First-principles data

| Formula | Symmetry | Functional | Remark | Result |
|---|---|---|---|---|
| YSbF₈ | P2₁/m, #11 | r2SCAN shifted to the HSE06 gap | - | lowest photon energy with direct absorption coefficient α_dir ≥ 1 μm⁻¹ 6.60 eV; computed optical absorption onset relative to E_g 0.43 eV; lowest photon energy with direct absorption coefficient α_dir ≥ 10 μm⁻¹ 7.42 eV; α at 589 nm (direct transitions only) 0.00 per μm; ideal solar cell efficiency η (thickness L = 0.5 μm, direct absorption) 0.0 % |
| TiV2Pt9 | P4/mmm | DFT (r2SCAN) | - | computed energy gap 0.00 eV |
| Y₆AgZn₅ | Cmmm, #65 | DFT (r2SCAN) | metallic, and in good metals electrons carry most of the heat | B/G ratio 1.88; longitudinal wave speed c_L 4.40 km/s; transverse elastic wave velocity v_t 2.45 km/s; mean acoustic wave velocity 2.73 km/s; T_Debye 287 K; minimum lattice thermal conductivity 0.64 W/mK |
| Re₃Pd | P6₃/mmc, #194 | DFT (r2SCAN) | - | principal component of the electric field gradient at the rhenium site 11.1 ×10²¹ V/m²; EFG asymmetry parameter η at the Re site 0.84; Re quadrupolar coupling magnitude 521 MHz; highest Re NQR frequency 141 MHz; principal component of the electric field gradient at the palladium site -1.46 ×10²¹ V/m²; EFG asymmetry parameter η at the Pd site 0.00 |